With r2SCAN meta-GGA, we obtain for ErBiW2O9 (Pnma) a 5d-projected electron count per W site in the occupied bands of 3.1, a centroid of the occupied W 5d PDOS (E_VBM = 0) of -4.36 eV, a 2p-projected electron count per O site in the occupied bands of 4.8 and a centroid of the occupied O 2p PDOS (E_VBM = 0) of -2.62 eV.
Calculations on Au2SnGe (R-3m) with r2SCAN meta-GGA yield a reflectance at 450 nm of 83 %, a reflectance at 550 nm of 80 %, a reflectance at 633 nm of 80 % and a reflectance at 650 nm of 80 %.